DFT results

1. F-terminated Si(111) with one F per top-layer Si atom, etch step (*Si)3SiF + HF(g) → (*Si)2SiF2 + *SiH (HF breaking the Si-Si back bond), 1.15 nm^2 surface supercell: RPBE//r2SCAN+rVV10 (remark: not checked against measurements) adsorption energy before reaction (negative if bound) 0.16 eV, product energy with respect to the separated reactants 0.10 eV
2. α-quartz SiO2(0001) with 9.7 geminal silanols per nm², etch step (*O)2SiF2 + CH3F(g) → (*O)SiF3 + *OCH3 (CH3F breaking the Si-O back bond), 1.44 nm² cell: rev-vdW-DF2//r2SCAN+rVV10 (remark: not checked against measurements) reactant adsorption energy (negative if bound) -0.41 eV, energy of reaction (infinitely separated reactants to product) 1.56 eV, energy of reaction from isolated reactants to product at the most favorable site sampled 0.64 eV